ZnCu$_{2}$Zr$_{2}$ (No. 127) | PBEsol | net magnetic moment μ 0.00 μB per atom